At the r²SCAN ΔSCF on r²SCAN+rVV10 geometries level, a surface Si atom (bonded to 3 Si, and to N of the adsorbate; 0.3 Å below the adsorbate-free surface's top heavy atom; one of 2 alike) beside the adsorbed product of the step Ti(NMe2)4 → Ti(NMe2)3* + NMe2* on pristine p(2×2)-reconstructed Si(100) with buckled dimers (surface coverage 0.85 nm⁻²) (remark: its lab check passed, but had no case like this; the product may have lower forms) shows a core-level Si 2p3/2 binding energy (from the vacuum level of the adsorbate-free surface, calibrated to one measured line) of 104.75 eV, a core-level Si 2p3/2 binding-energy shift (relative to the substrate's own line) of 0.50 eV, an initial-state part of the Si 2p3/2 shift (relative to the substrate's own line) of 0.28 eV and a final-state (screening) part of the Si 2p3/2 shift (relative to the substrate's own line) of 0.22 eV. According to PBEsol at r²SCAN's lattice, the (Si_Y + Hf_Y) complex in cubic Y2O3 [No. 206] (charge -1, C1 symmetry, local vibrational mode: the 2nd highest of 2 found about its light atoms, mainly a stretch of O-Si) (remark: its lab check passed, but had no case like this) has a harmonic wavenumber of 671 cm-1. According to r²SCAN on HSE06 geometries, the (Ti_Zr + F_O) complex in m-ZrO2 (charge -1, spin 1, on the O site with 3 Zr at a mean 2.09 Å, about C1 symmetry, nucleus: F with 2 Zr at 2.15 to 2.26 Å and 1 Ti at 2.20 Å, part of the defect, 2.2 Å from the atom with the most spin) (remark: in a test radical the isotropic part was over 25% off the all-electron value) has an isotropic ¹⁹F hyperfine coupling a of 25.3 MHz and an axial ¹⁹F hyperfine coupling b (A∥ = a + 2b) of -3.58 MHz. At the PBEsol on HSE06 geometries level, the (Sn_Ga + Mn_Ga) complex in wurtzite GaN [No. 186] (charge 0, spin 5/2, about C1 symmetry, nucleus: Ga with 4 N at 1.90 to 1.98 Å, 3.23 Å from the atom with the most spin, the higher in isotropic coupling's size of 2 such) (remark: the isotropic part lacks core polarization) shows an isotropic ⁶⁹Ga hyperfine coupling a of 14.1 MHz and an axial ⁶⁹Ga hyperfine coupling b (A∥ = a + 2b) of 0.64 MHz. According to r2SCAN meta-GGA, the recoil ejection of AlF from the surface of reconstructed amorphous Al2O3 with F (outward-normal kick to the whole AlF group incl. shared ligands, 3 Al-O and 1 F-Al bonds to the surface, Al 2.74 Å below the highest atom, 1.11 nm² cell, 0 K) (remark: a learned potential made the glass) has a mean Bader charge of the O bonded to it (before the kick) of -1.64 e. At the transition-state theory on rev-vdW-DF2//r²SCAN+rVV10 level, the reaction SiH2Cl* → SiH2* + Cl* (further dissociation; following SiH2Cl2 → SiH2Cl* + Cl*; the grafted Si is bonded to three Ta of the surface) on unpassivated Ta(110) surface (1.23 nm² surface cell) (remark: not checked against measurements; its electronic state is in doubt) shows a log10 of the rate constant of crossing the barrier in s⁻¹ (100 °C) of 7.9, a log10 of the rate constant of crossing the barrier in s⁻¹ (200 °C) of 9.0, a log10 of the rate constant of crossing the barrier in s⁻¹ (300 °C) of 9.7 and a log10 of the rate constant of crossing the barrier in s⁻¹ (400 °C) of 10.2. At the HISS + transition-state theory with r²SCAN prefactors level, interstitial F in amorphous In-Zn oxide (In:Zn = 1:3) (mean over sites) (remark: a learned potential made the glass; not checked against measurements; a lower hop is often missed; one hop doesn't show how mobile it is) shows a log10 of the lowest-barrier hop's rate per second (charge -1, F moves to another place, at 100 °C) of 1.8, a log10 of the lowest-barrier hop's rate per second (charge -1, F moves to another place, at 250 °C) of 5.0 and a log10 of the lowest-barrier hop's rate per second (charge -1, F moves to another place, at 400 °C) of 6.7. According to RPBE on r²SCAN geometries, solute Li atoms in ZrSi2 [No. 63] (chemical potentials bounded by the elemental phases or spontaneous vacancy formation, competing compounds not considered) (remark: the same calculation in r2SCAN missed its lab check) has an equilibrium activation energy of diffusion by Si vacancies, from its most stable site (Zr-rich) of 1.27 eV and an equilibrium activation energy of diffusion by Si vacancies, from its most stable site (Si-rich) of 2.10 eV. At the TASK on r²SCAN+rVV10 geometries level, 2H-WSe2 (P63/mmc) with Sb on 2.08% of the Se sites (6.7×10²⁰ cm⁻³) (bulk layered crystal, periodic array of neutral dopants, at the undoped r2SCAN+rVV10 lattice, no spin-orbit coupling) (remark: the same calculation in HSE06 missed its lab check) shows an optical effective mass (undoped host with as many holes in rigid bands) of 0.816 m_e and a unscreened plasma energy (undoped host with as many holes in rigid bands) of 1.07 eV. At the HSE06 on r²SCAN geometries level, an O atom (bonded to 3 In and 1 Zn; 3.60 Å from the defect) at two interstitial H from a split H2 (charge 0; as one H on metal and a hydroxyl; the metals nearest to either H are Zn at 1.6 Å, In at 2.7 Å, In at 2.8 Å, Zn at 2.8 Å and In at 3.1 Å) in amorphous In-Ga-Zn-O (In:Ga:Zn = 2:1:2) (remark: such values missed their lab check; a learned potential made the glass) shows a quadrupole coupling C_Q of ¹⁷O of 3.29 MHz. According to rev-vdW-DF2//r²SCAN+rVV10, the etch step (*N)2SiF2 + HF(g) → (*N)SiF3 + *NH (HF breaking the Si-N back bond; once the site has reacted with 1 HF; the site also has a dative bond to *NH2) on beta-Si3N4 (0001) surface bearing 6.0 NH2 and 6.0 NH per nm² (1.50 nm² surface cell) (remark: not checked against measurements; other bonds change too) has a reaction energy (from the separated reactants to the product, at the best site found) of -1.46 eV. According to HSE06 on r²SCAN geometries, an In atom (bonded to 5 O and 1 H; to 5 O without the defect; 1.90 Å from the defect) at an O vacancy holding one H (charge +1; as H on metal; the missing O was bonded to 4 In; nearest metals In at 1.9 Å, In at 2.2 Å, In at 2.2 Å, In at 2.7 Å and In at 3.4 Å) in amorphous In2O3 (remark: such values missed their lab check, which had only other elements; a learned potential made the glass) has a quadrupole coupling C_Q of ¹¹⁵In of -179 MHz. At the rev-vdW-DF2//r²SCAN+rVV10 level, RuCp2 adsorbed on fluorinated MgO(111), with 13.1 bridging F per nm² (molecular adsorption, coverage 1.09 nm⁻²) (remark: not checked against measurements) shows an adsorption energy (negative if bound) of -0.30 eV. At the LAK on r²SCAN geometries level, crystalline InAlP2 (P-4m2) with 3.4×10²⁰ cm⁻³ of Ge impurities at 3.12% Al-site occupancy (ordered alloy, periodically repeated neutral dopants, lattice constants fixed at the undoped r2SCAN values, no SOC) (remark: not checked against measurements) shows a band velocity relative to the undoped band's (corrected for the array's band folding, conduction band, at the level that one electron per dopant would reach) of 1.01, a spectral weight kept by the unfolded band (conduction band, at the level that one electron per dopant would reach) of 93 %, a share of the band on Ge (conduction band, at the level that one electron per dopant would reach) of 3.8 % and a share of the band on the replaced atom before doping (conduction band, at the level that one electron per dopant would reach) of 0.6 %. According to r2SCAN meta-GGA, the (C_i + Sc_Si) complex in 4H-SiC (4H stacking, defect charge +1, Si site with 4×C at 1.88 to 1.89 Å plus C site with 4×Si at 1.89 Å) (remark: such values missed their lab check) has an initial-state C 1s binding-energy shift from the perfect crystal (one atom 1.1 Å from the defect's centre) of 2.16 eV, an initial-state C 1s binding-energy shift from the perfect crystal (one atom 1.8 Å from the defect's centre) of 1.91 eV, an initial-state C 1s binding-energy shift from the perfect crystal (mean over 2 atoms 2.2 Å from the defect's centre) of -0.45 eV, an initial-state C 1s binding-energy shift from the perfect crystal (one atom 2.6 Å from the defect's centre) of -0.41 eV, an initial-state C 1s binding-energy shift from the perfect crystal (mean over 2 atoms 3.3 Å from the defect's centre) of 0.42 eV and an initial-state C 1s binding-energy shift from the perfect crystal (one atom 3.5 Å from the defect's centre) of 1.14 eV. According to r²SCAN ΔSCF on r²SCAN+rVV10 geometries, a surface F atom (bonded to Hf; accepting an H bond from O; 1.6 Å below the adsorbate-free surface's top heavy atom) beside intact adsorbed H2O on amorphous HfO2 with 6.7 F atoms/nm² (surface coverage 0.84 nm⁻²) (remark: its lab check passed, but had no case like this; one small patch, and a learned potential made the glass; the surface is metastable, as it has a lower form; a bond of the surface opens) has a core-level F 1s binding energy (from the vacuum level of the adsorbate-free surface, calibrated to one measured line) of 690.93 eV. At the r²SCAN-D4//ωB97X-D3(BJ) level, gaseous Ru(SiClF2)Cl3 shows an energy of the triplet relative to the singlet of -0.1 kJ/mol. At the r2SCAN meta-GGA level, the (Zn_Ga + S_O) complex in beta-Ga2O3 (defect charge +1, 3-fold O site (O–Ga 1.84–1.94 Å) and 6-fold Ga site (Ga–O 1.94–2.07 Å)) shows a Bader charge of O (one atom 2.2 Å from the defect's centre) of -1.30 e, a Bader charge of O (one atom 2.3 Å from the defect's centre) of -1.29 e, a Bader charge of O (one atom 2.4 Å from the defect's centre) of -1.28 e, a Bader charge of O (one atom 2.5 Å from the defect's centre) of -1.28 e, a Bader charge of Ga (one atom 2.6 Å from the defect's centre) of 1.92 e and a Bader charge of Ga (one atom 2.8 Å from the defect's centre) of 1.91 e. At the GGA-PBEsol level, diffusion of the pair of substitutional Cu and a vacancy on Si sites along the (110) twin boundary in MnP-type NiSi (remark: not checked against measurements) shows a segregation energy from the same defect in bulk NiSi (negative if bound) of -1.41 eV. According to r²SCAN+rVV10, the band of the Si-C stretch of CH2 bonded to C and Si (mixed with the skeletal bend at Si bonded to C, two Cl and O; one mode per cell) at the reacting site before the step O-H* + O-Si(nPr)Cl2* → (O)2Si(nPr)Cl* + HCl (earlier: Si(nPr)Cl3 binds at O-H and loses Cl as HCl) on a-SiO2 terminated by OH at an areal density of 4.1 nm⁻² (cell area 1.5 nm²) (remark: such values missed their lab check in r2SCAN+rVV10; one small patch, and a learned potential made the glass) has a harmonic wavenumber of 776 cm-1. At the HSE06 hybrid DFT level, the (H_i + Mo_W) complex in 2H-WS2 [No. 194] (2H polytype, lattice fixed to experiment, defect charge 0, point group Cs) shows a bond length H-S (at the defect) of 1.389 Å. According to r²SCAN+rVV10, a substrate-free ultrathin film of anatase-type TiO2 (parent space group I41/amd, (100) orientation, 8 cation layers) ((2×1) surface cell of 72 Å², 4 NH3 adsorbed per side) (remark: not checked against measurements; sensitive to the arrangement of H; the k-mesh can miss a band edge) has an ionisation energy (mean of both faces) of 4.89 eV, an electron affinity (mean of both faces) of 2.17 eV and a calculated band gap (counting any surface states) of 2.72 eV. According to harmonic transition-state theory on r²SCAN+rVV10//rev-vdW-DF2, AlH3Cl_ads → AlH3_ads + Cl_ads on aluminum-terminated Ni2Al3(10-11) (remark: the same calculation in rev-vdW-DF2 missed its lab check on barriers) has a log10 of the forward rate constant in s⁻¹ (200 °C) of 8.8, a log10 of the forward rate constant in s⁻¹ (300 °C) of 9.5, a log10 of the forward rate constant in s⁻¹ (400 °C) of 10.0 and a log10 of the backward rate constant in s⁻¹ (300 °C, per site at unit coverages) of 8.2. At the rev-vdW-DF2 level, the surface reaction Al(CH3)3Cl(ads) + NiCl(ads) → Al(CH3)2Cl(ads) + Ni(CH3)Cl(ads) on Al-terminated NiAl(100) (remark: the saddle has no imaginary mode on a rigid slab; close to its periodic image, so may depend on the cell's size) shows a Al-C distance in the transition state (breaking bond) of 3.61 Å, a C-Ni distance in the transition state (forming bond) of 3.19 Å, a net Bader charge on the adsorbate in the transition state of -3.16 e and a zero-point correction to the forward barrier of -0.04 eV.